Calculated properties

At the r2SCAN meta-GGA level, boron phosphide (F-43m, no. 216) (under (111)[11-2] shear, all other stress components relaxed) shows an ε⊥ (normal to the slip plane) at shear strain γ = 21% of 0.9 %, an ε⊥ (normal to the slip plane) at shear strain γ = 24.5% of 1.0 %, an ε⊥ (normal to the slip plane) at shear strain γ = 28% of 1.1 %, an ε⊥ (normal to the slip plane) at shear strain γ = 31.5% of 1.2 %, an ε⊥ (normal to the slip plane) at shear strain γ = 35% of 1.3 % and an ε⊥ (normal to the slip plane) at shear strain γ = 38.5% of 1.3 %.
At the transition-state theory on PBEsol with r2SCAN+rVV10's prefactor level, one W atom adsorbed on Ru(0001) containing 25 at.% W in the topmost layer (remark: not checked against measurements; the added element's arrangement is assumed) shows a hopping rate per path in the easiest direction at 25 °C of 1.4e-06 s⁻¹, a hopping rate per path in the easiest direction at 100 °C of 0.0065 s⁻¹, a hopping rate per path in the easiest direction at 250 °C of 100 s⁻¹ and a hopping rate per path in the easiest direction at 400 °C of 21000 s⁻¹.
According to r2SCAN meta-GGA, a Ga atom (bonded to 4 O; 2.97 Å from the defect) at interstitial H (charge -1; as H on metal; nearest metals Ga at 1.5 Å, Ga at 2.5 Å, Ga at 2.8 Å, Ga at 3.0 Å and Ga at 3.1 Å) in amorphous gallium-zinc oxide (2:1 Ga:Zn) (remark: not checked against measurements; a learned potential made the glass; usually not the lowest form at this charge; without the cell's charged background, about 0.2 eV higher per unit of positive charge; with the core hole its sign may differ) has a Ga 1s XPS binding energy shift (initial-state approximation) referenced to the mean of all Ga sites in the defect-free film of -0.13 eV and a ΔEB(Ga 1s, initial state) with respect to the same site in the defect-free cell of 0.05 eV.
At the HSE06 hybrid DFT level, gadolinium replacing magnesium in MgZn₇Se₈ (F-43m, no. 216) (ordered alloy, chemical potentials referenced to the elemental phases) (remark: the guest's 4f shell is frozen; not checked against measurements) shows a defect formation energy E^f for a mid-gap Fermi level of -0.70 eV, a ground-state defect charge for EF − EV = Eg/2 of 1 e and a charge-state +1 formation energy (EF at the VB maximum) of -1.95 eV.
At the r2SCAN+rVV10 level, the etch step CF4(g) → CF3 (on 3 Ta) + F (on 3 Ta) (CF4 breaking its C-F bond) on bare θ-TaN(0001), Ta-terminated (0.89 nm² slab cell) (remark: a structure isn't fully relaxed; the surface is metastable, as it has a lower form) shows a Bader charge of the reacting Ta atom at the transition state of 0.87 e, a Bader charge of the reacting C atom at the transition state of 2.42 e and a Bader charge of the reacting F atom at the transition state of -0.71 e.
At the r2SCAN meta-GGA level, the recoil ejection of F from the surface of initially bare Al(100), then modified (added F: 0.8 per nm²) (kick along the outward normal to the F atom, which has 2 F-Al bonds to the surface and is outermost, 1.27 nm² cell at 0 K) (remark: this method missed its lab check on differences between elements' cohesive energies) shows a single-point removal energy of neutral F with no geometry optimization of 5.24 eV.
According to r2SCAN meta-GGA, an O vacancy with one H 2.6 Å away (charge 0; as H on metal; the missing O was bonded to 4 In; the metals nearest to the vacant site are In at 2.1 Å, In at 2.2 Å, In at 2.6 Å, In at 2.7 Å and Ga at 3.6 Å) in amorphous InGaZnO4 of low density (5.53 g/cm³) (remark: not checked against measurements; a learned potential made the glass; this form is never the stable one in HSE06) has an RMS field spread σB of the whole In, Ga and H EPR hyperfine pattern about its center of gravity of 287.7 mT, an rms EPR linewidth ΔB_rms (whole pattern, In, Ga and H hyperfine structure, top-contributing nucleus left out) of 65.8 mT and an effective fraction of the ~170-atom cell over which the spin is delocalised (participation ratio) of 0.044.
At the PBEsol on HSE06 geometries level, an O vacancy with 2 N in place of 2 O beside it (charge +6; 0.5 Å into the amorphous InGa3Zn2O8 from the interface; nearest its centre are N at 0.6 Å, N at 0.8 Å and O at 1.6 Å) in a stack of a-HfO₂ on a-InGa₃Zn₂O₈ (remark: atoms' shifts narrowly missed their lab check; one small model of the interface; includes a wider rearrangement of the stack; an unsure alignment; atoms move off their sites; the defect has rebonded away from its first site) shows a defect-induced O 1s BE shift in the initial-state approximation (one atom, 1.6 Å from the defect center) of 2.33 eV, a defect-induced Ga 2p BE shift in the initial-state approximation (one atom, 2.0 Å from the defect center) of 1.32 eV, a defect-induced Ga 2p BE shift in the initial-state approximation (one atom, 2.4 Å from the defect center) of 0.55 eV, a defect-induced O 1s BE shift in the initial-state approximation (one atom, 2.8 Å from the defect center) of 0.43 eV, a defect-induced O 1s BE shift in the initial-state approximation (one atom, 2.9 Å from the defect center) of 0.68 eV and a defect-induced Hf 4f BE shift in the initial-state approximation (one atom, 3.0 Å from the defect center) of 0.46 eV.